DFT results

At the CHGNet 0.3.0 (machine-learned potential) level, TaNbO5 (Pm) (-1% equibiaxial strain in (010)) (remark: doubtful) shows an energy difference ΔE with respect to the unstrained lattice of 4.327 meV/atom and an average of the two in-plane principal stresses (tension taken as positive) of -5.236 GPa.